Calculated properties

1. Ta-Pd-Pt compound TaPd<sub>2</sub>Pt<sub>8</sub> (C2/m, No. 12): r2SCAN unscreened Drude ħω_p 3.28 eV, unscreened plasma energy (minimum over polarisation directions) 3.06 eV, −ε′/ε″ (633 nm) 0.61, solar absorptance of an opaque sample 29 %, luminous transmittance T<sub>lum</sub> for a 10 nm thin film 17 %, hyperbolic spectral bandwidth Δ(ħω) 0.00 eV
2. Tl2PaCl7 (C2/c): r2SCAN+rVV10 calculated electronic band gap 2.25 eV
3. Ca-Cu-Ga compound CaCu<sub>2</sub>Ga (P6<sub>3</sub>/mmc, No. 194): r2SCAN volume-specific absorption cross-section σ<sub>abs</sub>/V of a small sphere in H₂O (400–700 nm) 38 μm²/μm³, volume-specific absorption cross-section σ<sub>abs</sub>/V of a small sphere in H₂O (700–1350 nm) 3.0 μm²/μm³
4. Sc<sub>4</sub>Se<sub>5</sub>S (C2/m, No. 12): r2SCAN volume-specific absorption cross-section σ<sub>abs</sub>/V of a small sphere in H₂O (400–700 nm) 7.6 μm²/μm³, volume-specific absorption cross-section σ<sub>abs</sub>/V of a small sphere in H₂O (700–1350 nm) 0.11 μm²/μm³
5. europium nickel boride (Eu<sub>3</sub>Ni<sub>13</sub>B<sub>2</sub>) (P6/mmm, No. 191): r2SCAN bulk modulus 146 GPa
6. Ca2YPt (Amm2): r2SCAN bulk modulus 36 GPa
7. UOSeBr (R3m, No. 160): r2SCAN+rVV10 number of 4p electrons per selenium atom in filled states 4.1, centroid of the occupied Se 4p PDOS (E<sub>VBM</sub> = 0) -1.66 eV, number of 4p electrons per bromine atom in filled states 5.2, centroid of the occupied Br 4p PDOS (E<sub>VBM</sub> = 0) -2.25 eV
8. K4PuO5 (P-1): r2SCAN net magnetic moment μ 0.20 μ_B/atom